Relaxed structures from a DFT study of these cases:
- an O vacancy with added H near the interface of monoclinic HfO2(001) on amorphous SiO2
- an O vacancy near the interface of monoclinic HfO2(001) on amorphous SiO2

They can include metastable forms and reference structures, such as a clean host or a free molecule. Learned potentials proposed many of the starting structures, and made any amorphous part.

A periodic cell (HHf50O177Si39, charge +2, net moment 1 μB), relaxed in r2SCAN:
267
Lattice="11.4649 0 0 0.1224 11.5557 0 0 0 26.6217" pbc="T T T"
O 0.535 4.08 0.045
O 10.507 1.839 0.1
O 2.856 8.647 0.093
O 7.943 8.836 0.14
O 3.425 11.31 0.057
O 1.162 6.741 0.205
O 6.166 4.166 0.284
O 2.768 2.274 0.493
O 9.649 5.285 0.531
O 0.556 9.328 0.47
O 7.367 0.324 0.665
O 5.441 7.015 0.754
Hf 5.471 11.391 0.811
Hf 3.528 6.774 0.935
Hf 9.988 8.985 0.984
Hf 0.799 2.235 1.201
Hf 7.775 4.469 1.226
Hf 9.219 0.774 1.428
Hf 4.734 3.208 1.355
Hf 2.358 10.078 1.544
Hf 0.139 5.571 1.574
O 3.608 4.888 1.737
Hf 6.83 7.945 1.681
O 1.177 0.303 1.77
O 8.284 2.624 1.761
O 5.881 9.694 1.9
O 10.64 7.344 2.007
O 5.504 1.424 2.331
O 10.153 10.666 2.413
O 0.92 3.746 2.543
O 7.751 6.135 2.46
O 3.283 8.36 2.569
O 10.788 1.723 2.719
O 8.623 8.646 2.735
O 3.92 10.987 2.662
O 6.306 3.992 2.807
O 1.688 6.253 2.822
O 3.577 2.837 3.213
O 10.337 5.097 3.224
O 8.144 0.526 3.26
O 1.255 9.725 3.279
O 5.893 7.555 3.506
Hf 7.15 2.27 3.678
Hf 2.633 4.6 3.695
Hf 9.505 6.949 3.718
Hf 4.843 9.32 3.735
Hf 0.34 11.543 3.666
Hf 3.973 1.04 4.024
Hf 10.877 3.342 4.147
Hf 1.783 7.907 4.139
Hf 8.668 10.275 4.107
Hf 6.326 5.658 4.175
O 1.952 0.769 4.393
O 8.867 3.02 4.473
O 4.329 5.364 4.482
O 6.657 10.008 4.456
O 11.236 7.535 4.571
O 5.865 1.292 5.015
O 1.325 3.619 5.097
O 8.23 5.907 5.113
O 10.553 10.536 5.052
O 3.661 8.224 5.163
O 11.162 1.452 5.324
O 4.36 10.71 5.309
O 6.611 3.751 5.37
O 2.072 6.063 5.427
O 8.957 8.367 5.385
O 3.598 2.032 5.894
O 1.369 8.954 5.922
O 8.279 11.276 5.935
O 10.512 4.362 5.951
O 5.971 6.553 6.067
Hf 1.595 1.728 6.287
Hf 8.497 4.028 6.322
Hf 10.86 8.602 6.35
Hf 6.276 10.935 6.29
Hf 3.938 6.339 6.389
Hf 9.912 0.399 6.708
Hf 5.319 2.725 6.703
Hf 3.112 9.641 6.741
Hf 0.781 5.052 6.797
Hf 7.71 7.328 6.791
O 2.137 11.432 7.027
O 8.967 2.212 7.114
O 6.703 9.088 7.088
O 4.388 4.518 7.158
O 11.321 6.842 7.251
O 6.212 1.028 7.647
O 10.883 10.256 7.65
O 1.659 3.344 7.718
O 8.582 5.613 7.766
O 4.009 7.939 7.777
O 0.1 1.285 7.941
O 4.782 10.503 7.918
O 7.017 3.593 7.964
O 9.352 8.167 8.05
O 2.459 5.894 8.065
O 8.856 0.077 8.535
O 4.29 2.419 8.538
O 2.013 9.292 8.509
O 11.134 4.699 8.63
O 6.687 7.011 8.719
Hf 7.914 1.839 8.9
Hf 5.677 8.786 8.947
Hf 1.089 11.112 8.876
Hf 3.338 4.186 8.989
Hf 10.235 6.509 9.085
Hf 4.703 0.577 9.284
Hf 7.096 5.13 9.343
Hf 0.156 2.885 9.377
Hf 9.397 9.817 9.365
Hf 2.502 7.561 9.451
O 2.703 0.252 9.656
O 7.396 9.566 9.682
O 9.617 2.463 9.861
O 5.124 4.916 9.906
O 0.542 7.089 9.919
O 11.282 10.123 10.213
O 6.593 0.82 10.254
O 2.011 3.175 10.308
O 4.45 7.696 10.419
O 0.448 0.994 10.542
O 7.314 3.294 10.526
O 8.835 5.457 10.475
O 5.133 10.209 10.509
O 2.833 5.575 10.676
O 9.726 7.924 10.746
O 4.312 1.615 11.06
O 2.138 8.816 11.115
O 8.974 10.906 11.159
O 11.222 3.886 11.257
Hf 2.308 1.195 11.532
Hf 9.191 3.607 11.609
Hf 7.059 10.428 11.595
Hf 4.587 5.905 11.678
H 6.654 6.085 11.663
Hf 0.153 8.259 11.715
Hf 6.119 2.174 11.798
Hf 10.757 11.523 11.848
Hf 3.881 9.449 11.928
Hf 1.518 4.562 12.068
O 7.421 8.629 12.233
O 3.039 11.124 12.334
Hf 8.516 7.021 12.392
O 4.994 3.862 12.497
O 1.452 6.857 12.592
O 11.005 9.818 12.716
O 9.632 1.665 12.779
O 2.536 2.874 12.846
O 7.216 0.653 12.868
O 7.601 3.063 13.041
O 3.993 7.665 13.017
O 0.717 0.653 13.129
O 9.334 4.951 13.096
O 5.476 10.485 13.095
O 10.497 7.066 13.187
O 3.249 5.373 13.308
O 4.786 1.579 13.591
Si 3.992 3.078 13.559
Si 2.684 6.874 13.639
Si 8.245 1.694 13.652
O 0.445 4.75 13.683
Si 10.57 5.572 13.98
Si 5.046 0.032 14.255
O 8.111 6.98 14.345
O 1.603 9.832 14.271
Si 0.854 11.31 14.473
O 10.795 11.074 15.027
O 3.861 3.48 15.069
O 2.269 7.415 15.1
O 3.933 11.022 15.083
O 8.206 1.68 15.269
O 6.154 0.249 15.389
O 8.943 9.184 15.509
O 10.385 5.395 15.57
Si 1.588 8.824 15.563
O 1.548 0.44 15.708
Si 8.241 7.724 15.766
O 11.497 8.691 15.955
Si 10.332 9.839 15.993
Si 6.891 1.399 16.244
Si 2.916 11.142 16.325
O 5.999 2.756 16.407
O 6.774 7.874 16.397
Si 4.603 3.596 16.494
O 4.763 5.183 16.734
O 2.429 9.625 16.704
O 9.074 6.99 16.975
Si 10.267 5.908 17.108
O 3.548 3.001 17.548
O 10.2 10.409 17.478
O 3.443 0.354 17.572
O 0.193 6.596 17.564
O 4.585 7.728 17.645
O 7.197 0.806 17.711
Si 6.095 8.336 17.778
Si 4.221 6.164 17.916
O 6.332 9.924 17.854
O 2.646 6.01 18.141
O 10.002 4.765 18.264
Si 3.092 1.716 18.398
O 1.514 1.719 18.709
Si 7.028 11.1 18.722
Si 1.229 6.4 18.787
Si 10.059 10.629 19.062
O 5.029 5.658 19.222
O 6.673 7.716 19.176
O 8.465 10.717 19.384
O 10.743 0.407 19.462
O 1.36 7.753 19.643
O 3.987 1.754 19.724
Si 10.721 4.429 19.718
O 0.668 5.222 19.74
Si 0.388 1.504 19.861
O 10.758 9.404 19.866
O 5.933 11.385 19.873
O 11.025 2.875 19.989
Si 6.167 6.448 20.045
O 7.415 5.487 20.345
Si 0.726 8.959 20.484
O 1.815 10.17 20.468
Si 4.829 0.797 20.707
O 9.823 4.9 20.986
O 1.182 1.045 21.225
O 5.87 1.705 21.537
O 5.465 6.824 21.472
O 3.681 0.018 21.587
Si 8.346 5.045 21.588
Si 2.195 11.278 21.601
O 5.226 4.186 21.975
O 0.499 8.541 22.045
O 7.763 3.624 22.178
Si 6.267 3.009 22.378
Si 5.03 5.693 22.543
O 8.289 6.221 22.739
O 1.706 10.643 23.044
O 3.538 5.812 23.094
Si 0.746 9.358 23.412
O 6.071 2.499 23.921
O 5.977 5.815 23.858
Si 7.355 6.602 24.022
O 10.805 9.827 24.059
O 10.081 0.713 24.348
O 7.029 8.159 24.326
O 11.228 2.989 24.402
O 1.703 4.684 24.359
O 8.267 10.377 24.497
O 3.537 1.427 24.563
Si 3.218 5.171 24.55
O 1.347 8.389 24.568
O 10.692 5.497 24.755
Si 9.776 10.779 24.82
Si 4.811 2.43 24.899
O 4.123 3.883 24.976
Si 0.325 4.362 25.05
Si 11.084 1.617 25.184
Si 7.268 9.408 25.332
O 8.113 6.03 25.353
O 1.114 1.051 25.638
O 3.438 6.229 25.7
Si 9.669 6.203 25.777
O 6.003 10.284 25.825
Si 2.744 1.09 25.931
O 10.127 7.714 26.013
Si 1.364 8.214 26.163
O 5.192 1.819 26.382
O 9.848 10.817 26.471

A periodic cell (HHf50O177Si39, charge +4, net moment 1 μB), relaxed in r2SCAN:
267
Lattice="11.4649 0 0 0.1224 11.5557 0 0 0 26.6217" pbc="T T T"
O 0.537 4.085 0.029
O 10.507 1.816 0.103
O 1.257 6.734 0.128
O 2.908 8.659 0.103
O 7.954 8.799 0.123
O 3.441 11.328 0.059
O 6.182 4.172 0.299
O 2.777 2.285 0.521
O 9.652 5.265 0.512
O 0.589 9.297 0.461
O 7.375 0.317 0.644
O 5.349 7.028 0.726
Hf 5.488 11.383 0.815
Hf 9.995 8.963 0.979
Hf 3.466 6.811 1.116
Hf 0.799 2.215 1.196
Hf 7.795 4.436 1.234
Hf 9.223 0.742 1.425
Hf 4.754 3.2 1.379
Hf 2.373 10.096 1.548
Hf 0.113 5.528 1.579
Hf 6.807 7.909 1.642
O 1.182 0.291 1.77
O 8.289 2.587 1.769
O 3.638 4.885 1.757
O 5.908 9.681 1.912
O 10.685 7.321 2.002
O 5.506 1.407 2.347
O 7.746 6.12 2.439
O 10.164 10.636 2.417
O 0.919 3.743 2.536
O 3.289 8.351 2.584
O 10.797 1.702 2.72
O 8.623 8.611 2.718
O 3.934 10.963 2.673
O 6.323 3.965 2.819
O 1.728 6.259 2.764
O 3.583 2.828 3.228
O 10.33 5.07 3.196
O 8.139 0.487 3.253
O 1.267 9.714 3.277
O 5.871 7.52 3.467
Hf 7.16 2.238 3.685
Hf 2.639 4.579 3.699
Hf 9.503 6.935 3.711
Hf 4.871 9.31 3.748
Hf 0.342 11.525 3.672
Hf 3.98 1.027 4.034
Hf 8.676 10.247 4.106
Hf 10.879 3.311 4.153
Hf 6.333 5.639 4.172
Hf 1.772 7.902 4.154
O 1.957 0.749 4.397
O 8.873 2.991 4.485
O 4.334 5.346 4.487
O 6.672 9.951 4.492
O 11.236 7.511 4.571
O 5.873 1.273 5.028
O 1.326 3.599 5.093
O 8.237 5.891 5.104
O 10.557 10.513 5.057
O 3.66 8.216 5.164
O 11.162 1.432 5.327
O 4.378 10.697 5.321
O 6.619 3.742 5.38
O 2.071 6.046 5.406
O 8.963 8.347 5.386
O 3.602 2.02 5.897
O 10.513 4.354 5.939
O 1.368 8.942 5.925
O 8.285 11.277 5.92
O 5.975 6.575 6.051
Hf 1.601 1.709 6.289
Hf 8.501 4.013 6.327
Hf 6.289 10.925 6.307
Hf 3.943 6.328 6.382
Hf 10.859 8.588 6.356
Hf 9.913 0.379 6.712
Hf 5.322 2.717 6.707
Hf 3.119 9.63 6.745
Hf 0.785 5.032 6.788
Hf 7.713 7.315 6.801
O 2.147 11.419 7.037
O 8.978 2.196 7.134
O 4.399 4.514 7.159
O 11.325 6.824 7.248
O 6.761 9.105 7.16
O 6.213 1.018 7.664
O 1.659 3.329 7.715
O 10.882 10.242 7.659
O 8.582 5.603 7.768
O 4.022 7.926 7.781
O 0.102 1.264 7.944
O 4.79 10.483 7.928
O 7.021 3.578 7.973
O 2.458 5.887 8.054
O 9.365 8.152 8.066
O 8.813 0.029 8.533
O 4.282 2.408 8.533
O 2.016 9.274 8.509
O 11.132 4.676 8.62
O 6.67 6.985 8.711
Hf 7.916 1.823 8.899
Hf 1.094 11.095 8.88
Hf 3.337 4.176 8.984
Hf 5.664 8.76 8.96
Hf 10.255 6.484 9.07
Hf 4.688 0.574 9.285
Hf 0.164 2.864 9.376
Hf 7.085 5.116 9.355
Hf 9.413 9.8 9.382
Hf 2.504 7.545 9.45
O 2.706 0.232 9.668
O 7.419 9.434 9.818
O 9.624 2.427 9.871
O 5.118 4.883 9.909
O 0.542 7.089 9.923
O 11.277 10.103 10.22
O 6.597 0.779 10.279
O 2.013 3.161 10.309
O 4.451 7.687 10.421
O 0.453 0.972 10.541
O 7.328 3.267 10.525
O 8.843 5.45 10.488
O 5.139 10.211 10.51
O 2.836 5.568 10.669
O 9.73 7.905 10.77
O 4.325 1.616 11.058
O 2.148 8.823 11.117
O 11.223 3.877 11.25
O 8.969 10.91 11.169
Hf 2.316 1.182 11.543
Hf 9.209 3.564 11.608
H 6.654 6.033 11.6
Hf 7.028 10.547 11.575
Hf 4.588 5.89 11.683
Hf 0.181 8.264 11.727
Hf 6.114 2.203 11.815
Hf 3.889 9.438 11.939
Hf 10.76 11.523 11.863
Hf 1.533 4.546 12.062
O 7.368 8.571 12.1
Hf 8.61 6.918 12.304
O 3.098 11.131 12.357
O 4.992 3.853 12.517
O 1.457 6.853 12.594
O 10.994 9.81 12.717
O 9.637 1.676 12.791
O 2.543 2.862 12.845
O 7.224 0.687 12.874
O 7.614 3.086 13.048
O 4.003 7.653 13.017
O 0.743 0.645 13.102
O 9.322 4.976 13.083
O 5.537 10.469 13.105
O 10.507 7.047 13.19
O 3.245 5.367 13.301
O 4.782 1.56 13.601
Si 3.989 3.06 13.582
Si 2.689 6.869 13.646
Si 8.252 1.721 13.678
O 0.447 4.716 13.671
Si 10.591 5.548 13.977
O 8.007 7.155 14.202
Si 5.066 0.016 14.276
O 1.617 9.833 14.251
Si 0.891 11.322 14.465
O 10.829 11.114 15.017
O 3.856 3.488 15.077
O 2.262 7.419 15.096
O 3.979 10.949 15.099
O 8.213 1.705 15.288
O 6.18 0.263 15.39
O 8.933 9.258 15.443
O 10.365 5.377 15.549
Si 1.576 8.83 15.551
O 1.615 0.463 15.663
Si 8.19 7.824 15.69
O 11.475 8.705 15.902
Si 10.332 9.874 15.966
Si 6.892 1.419 16.265
O 6.736 7.969 16.339
Si 2.941 11.133 16.325
O 5.994 2.772 16.405
Si 4.596 3.609 16.508
O 4.758 5.194 16.745
O 2.395 9.636 16.702
O 9.019 7.01 16.838
Si 10.213 5.939 17.071
O 3.537 3.009 17.549
O 0.119 6.654 17.539
O 10.184 10.409 17.458
O 3.46 0.36 17.562
O 4.551 7.747 17.593
O 7.182 0.826 17.729
Si 6.05 8.372 17.746
Si 4.169 6.192 17.893
O 6.277 9.957 17.861
O 2.585 6.041 18.055
O 9.935 4.809 18.226
Si 3.078 1.717 18.389
O 1.495 1.703 18.672
Si 1.183 6.431 18.739
Si 7.002 11.115 18.735
Si 10.036 10.634 19.045
O 6.63 7.722 19.132
O 4.926 5.718 19.242
O 10.71 0.419 19.437
O 8.442 10.705 19.366
O 1.349 7.774 19.606
O 3.961 1.762 19.722
Si 10.677 4.45 19.666
O 0.621 5.25 19.686
Si 0.357 1.52 19.819
O 10.738 9.411 19.849
O 10.997 2.897 19.916
O 5.928 11.413 19.901
Si 6.106 6.48 20.029
O 7.348 5.506 20.32
O 1.789 10.195 20.445
Si 0.713 8.973 20.453
Si 4.796 0.813 20.716
O 9.777 4.909 20.938
O 1.147 1.078 21.193
Si 8.304 5.063 21.542
O 5.437 6.859 21.481
O 3.643 0.036 21.588
O 5.806 1.733 21.573
Si 2.157 11.312 21.573
O 5.163 4.221 22.009
O 0.505 8.542 22.018
O 7.715 3.652 22.148
Si 6.226 3.045 22.377
Si 5.016 5.737 22.559
O 8.268 6.232 22.706
O 1.654 10.686 23.02
O 3.534 5.882 23.169
Si 0.744 9.37 23.374
O 6.069 2.571 23.94
O 5.964 5.845 23.874
Si 7.357 6.617 23.995
O 10.799 9.762 24.068
O 10.116 0.665 24.342
O 1.673 4.616 24.316
O 7.028 8.172 24.305
O 11.182 2.964 24.402
Si 3.158 5.128 24.536
O 1.416 8.428 24.53
O 8.27 10.383 24.505
O 3.539 1.498 24.578
O 10.695 5.493 24.734
Si 9.79 10.742 24.816
Si 4.827 2.474 24.927
Si 0.289 4.33 25.032
O 4.128 3.944 25.055
Si 11.085 1.59 25.186
O 8.118 6.051 25.329
Si 7.274 9.402 25.321
O 1.129 1.077 25.662
O 3.204 6.215 25.77
Si 9.669 6.191 25.758
O 6.013 10.27 25.84
Si 2.764 1.116 25.944
O 10.174 7.681 26.029
Si 1.437 8.263 26.115
O 5.203 1.835 26.398
O 9.867 10.781 26.473

A periodic cell (HHf50O177Si39, net moment 1 μB), relaxed in r2SCAN:
267
Lattice="11.4649 0 0 0.1224 11.5557 0 0 0 26.6217" pbc="T T T"
O 0.525 4.075 0.046
O 10.481 1.832 0.098
O 2.87 8.635 0.089
O 7.928 8.835 0.117
O 3.438 11.311 0.084
O 1.16 6.726 0.192
O 6.134 4.156 0.293
O 2.767 2.286 0.507
O 9.641 5.289 0.537
O 0.578 9.305 0.506
O 7.44 0.245 0.624
Hf 5.665 11.399 0.691
O 5.446 7.003 0.768
Hf 3.533 6.773 0.952
Hf 9.986 9.013 0.976
Hf 0.769 2.227 1.216
Hf 7.743 4.489 1.232
Hf 9.112 0.784 1.399
Hf 4.714 3.187 1.38
Hf 2.397 10.092 1.547
Hf 0.127 5.579 1.579
O 3.595 4.888 1.743
Hf 6.816 7.982 1.683
O 1.18 0.307 1.769
O 8.294 2.684 1.798
O 5.846 9.722 1.89
O 10.625 7.351 1.999
O 5.466 1.443 2.36
O 10.121 10.686 2.396
O 0.907 3.767 2.538
O 7.743 6.159 2.461
O 3.285 8.351 2.567
O 10.805 1.744 2.735
O 8.608 8.665 2.727
O 6.285 4.021 2.814
O 1.676 6.273 2.81
O 3.852 10.964 2.77
O 3.541 2.851 3.233
O 10.33 5.116 3.235
O 8.136 0.557 3.286
O 1.241 9.732 3.27
O 5.89 7.58 3.508
Hf 7.13 2.292 3.68
Hf 2.613 4.616 3.694
Hf 9.489 6.967 3.711
Hf 4.829 9.347 3.749
Hf 0.328 11.554 3.65
Hf 3.964 1.047 4.027
Hf 10.858 3.349 4.148
Hf 1.768 7.928 4.128
Hf 8.66 10.3 4.098
Hf 6.313 5.682 4.174
O 1.927 0.786 4.402
O 8.85 3.037 4.491
O 4.314 5.396 4.467
O 6.648 10.032 4.453
O 11.222 7.557 4.56
O 5.858 1.308 5.032
O 10.544 10.546 5.045
O 1.307 3.631 5.098
O 8.218 5.923 5.115
O 3.644 8.241 5.162
O 11.142 1.465 5.334
O 4.365 10.72 5.345
O 6.592 3.772 5.374
O 2.051 6.073 5.407
O 8.943 8.38 5.38
O 3.583 2.031 5.906
O 1.358 8.963 5.921
O 8.276 11.286 5.936
O 10.494 4.371 5.958
O 5.956 6.567 6.071
Hf 1.581 1.735 6.286
Hf 8.479 4.043 6.329
Hf 10.847 8.614 6.343
Hf 6.272 10.95 6.298
Hf 3.917 6.35 6.376
Hf 9.905 0.41 6.708
Hf 5.304 2.736 6.71
Hf 3.102 9.645 6.75
Hf 0.766 5.062 6.787
Hf 7.698 7.34 6.795
O 2.129 11.441 7.033
O 8.964 2.227 7.123
O 4.348 4.518 7.121
O 6.7 9.106 7.092
O 11.293 6.847 7.231
O 10.876 10.267 7.647
O 6.206 1.035 7.658
O 1.635 3.351 7.715
O 8.574 5.63 7.768
O 4.006 7.943 7.774
O 4.775 10.514 7.933
O 0.094 1.287 7.951
O 7.004 3.599 7.967
O 2.435 5.917 8.023
O 9.342 8.185 8.044
O 8.839 0.084 8.529
O 4.281 2.43 8.545
O 2.009 9.3 8.507
O 11.134 4.713 8.633
O 6.684 7.034 8.722
Hf 7.91 1.858 8.901
Hf 1.094 11.111 8.877
Hf 3.316 4.214 8.98
Hf 5.663 8.804 8.955
Hf 10.219 6.52 9.079
Hf 4.705 0.592 9.288
Hf 0.158 2.897 9.376
Hf 7.069 5.151 9.362
Hf 9.389 9.83 9.361
Hf 2.511 7.539 9.461
O 2.706 0.258 9.667
O 7.397 9.554 9.706
O 5.089 4.925 9.809
O 9.624 2.464 9.867
O 0.516 7.135 9.895
O 11.271 10.134 10.209
O 6.598 0.83 10.255
O 2.017 3.182 10.31
O 4.445 7.745 10.407
O 0.457 1.003 10.55
O 7.317 3.292 10.525
O 8.863 5.453 10.475
O 5.146 10.236 10.515
O 2.782 5.637 10.603
O 9.707 7.937 10.744
O 4.323 1.62 11.075
O 2.119 8.847 11.102
O 8.973 10.95 11.142
O 11.236 3.901 11.252
Hf 2.318 1.202 11.537
Hf 9.205 3.643 11.593
H 6.726 6.114 11.603
Hf 7.061 10.455 11.593
Hf 4.707 5.888 11.651
Hf 0.148 8.272 11.697
Hf 6.133 2.184 11.801
Hf 10.755 11.54 11.837
Hf 3.865 9.446 11.915
Hf 1.564 4.6 12.025
O 7.511 8.713 12.311
Hf 8.503 7.053 12.399
O 3.04 11.137 12.355
O 5.035 3.844 12.522
O 1.455 6.867 12.553
O 11.001 9.836 12.712
O 9.651 1.664 12.797
O 2.549 2.885 12.84
O 7.223 0.668 12.878
O 7.622 3.076 13.043
O 0.711 0.655 13.143
O 9.354 4.954 13.107
O 3.952 7.776 13.087
O 5.482 10.497 13.085
O 10.506 7.08 13.187
O 3.273 5.388 13.278
O 4.778 1.576 13.616
Si 8.26 1.707 13.647
Si 3.999 3.086 13.553
Si 2.693 6.884 13.6
O 0.481 4.77 13.66
Si 10.604 5.581 13.956
Si 5.038 0.025 14.246
O 1.585 9.81 14.269
O 8.132 6.977 14.369
Si 0.842 11.289 14.464
O 10.788 11.063 15.044
O 3.866 3.494 15.066
O 2.213 7.364 15.082
O 3.94 10.988 15.085
O 8.203 1.678 15.271
O 6.147 0.23 15.393
Si 1.572 8.782 15.542
O 10.421 5.399 15.557
O 8.925 9.189 15.576
O 1.544 0.402 15.71
Si 8.248 7.709 15.784
O 11.482 8.673 15.96
Si 10.334 9.832 16.01
Si 6.891 1.377 16.235
Si 2.91 11.093 16.309
O 5.993 2.727 16.426
O 6.778 7.836 16.422
Si 4.597 3.569 16.49
O 2.425 9.576 16.688
O 4.778 5.147 16.77
O 9.081 6.965 16.991
Si 10.285 5.895 17.09
O 3.53 2.956 17.526
O 10.242 10.411 17.5
O 3.432 0.299 17.569
O 0.2 6.592 17.57
O 7.209 0.78 17.704
O 4.582 7.703 17.659
Si 6.091 8.313 17.787
Si 4.223 6.138 17.93
O 6.327 9.901 17.859
O 2.647 5.974 18.144
O 10.029 4.74 18.244
Si 3.083 1.668 18.376
O 1.506 1.672 18.699
Si 7.035 11.079 18.716
Si 1.237 6.392 18.785
Si 10.069 10.609 19.08
O 6.666 7.705 19.193
O 5.015 5.65 19.251
O 8.469 10.684 19.38
O 10.729 0.395 19.509
O 1.391 7.755 19.623
O 3.98 1.72 19.702
Si 10.73 4.417 19.706
O 0.666 5.23 19.752
Si 0.395 1.484 19.868
O 10.771 9.384 19.884
O 5.945 11.37 19.872
O 11.051 2.867 19.979
Si 6.163 6.437 20.062
O 7.41 5.468 20.34
Si 0.752 8.945 20.482
O 1.823 10.172 20.457
Si 4.831 0.782 20.695
O 9.815 4.87 20.966
O 1.201 1.042 21.228
O 5.862 1.712 21.508
O 5.473 6.823 21.488
O 3.692 0.003 21.584
Si 8.343 5.019 21.581
Si 2.204 11.268 21.605
O 5.224 4.19 21.974
O 0.562 8.499 22.034
O 7.756 3.599 22.164
Si 6.253 3.002 22.375
Si 5.031 5.693 22.562
O 8.3 6.189 22.727
O 1.711 10.624 23.035
O 3.537 5.822 23.099
Si 0.745 9.338 23.404
O 6.051 2.476 23.903
O 5.992 5.808 23.861
O 10.768 9.803 23.947
Si 7.377 6.59 24.017
O 10.111 0.691 24.325
O 7.09 8.152 24.274
O 11.237 2.972 24.407
O 1.688 4.695 24.354
O 8.267 10.395 24.497
O 3.52 1.419 24.581
Si 3.205 5.173 24.556
O 1.332 8.402 24.586
O 10.68 5.482 24.755
Si 9.795 10.754 24.799
Si 4.795 2.423 24.898
O 4.116 3.879 24.93
Si 0.318 4.351 25.059
Si 11.081 1.6 25.199
O 8.118 6.011 25.345
Si 7.258 9.406 25.304
O 1.114 1.051 25.663
O 3.446 6.219 25.707
O 5.926 10.193 25.722
Si 9.671 6.204 25.786
Si 2.747 1.08 25.971
O 10.124 7.716 26.001
Si 1.371 8.211 26.185
O 5.204 1.821 26.368
O 9.964 10.758 26.418
